DFT results

crystal, space group, case, theory, remark, result
Hf2S3Se, P3m1, -, r2SCAN+rVV10, -, conduction-band effective mass 0.60 mₑ
AlIn3As4, P-43m, -, r2SCAN, doubtful: it includes the strain energy of another functional's geometry, heat of formation -0.44 eV atom⁻¹
MgGeN2, P3m1, +0.8% uniaxial strain along [0001], r2SCAN+D3(BJ), -, mean atomic volume 11.9 Å³ per atom
MnVSb2, P-3m1, -, PBE, -, unit-cell parameter a 3.984 Å; cell parameter along the c axis 5.879 Å; mass density 7.179 g/cc; ⟨dNN⟩ 2.718 Å